Simulation summary

IrGe13Si17P (Pm) by r2SCAN → Fermi-level density of states g(EF) in the presence of SOC 0.08 per eV per atom